First-principles data

At the rev-vdW-DF2 level, laughing gas (N<sub>2</sub>O) in Pnma, No. 62 shows a net spin moment of 0.00 μ_B/atom.
At the r²SCAN+rVV10 level, KYZn4P4 in P-3m1 shows a net spin moment of 0.00 μ_B/atom.
According to r²SCAN+U, cobaltic oxide (Co<sub>2</sub>O<sub>3</sub>) in Pbcn, No. 60 has a net spin moment of 0.00 μ_B/atom.
According to r2SCAN, Nb<sub>7</sub>IrBa<sub>8</sub>K<sub>8</sub>S<sub>32</sub> in Pm, No. 6 has a net spin moment of 0.00 μ_B/atom.
According to r2SCAN, C15 CaAl2 in Fd-3m has a net spin moment of 0.00 μ_B/atom.
According to HSE06, KNdTe2 in R-3m (remark: 4f moments left out) has a net spin moment of 0.00 μ_B/atom.
According to r2SCAN, TlBa2SmO5 in Pnma (remark: 4f moments left out) has a net spin moment of 0.00 μ_B/atom.
According to HSE06, GeW<sub>2</sub>O<sub>8</sub> in P2<sub>1</sub>2<sub>1</sub>2<sub>1</sub>, No. 19 has a net spin moment of 0.00 μ_B/atom.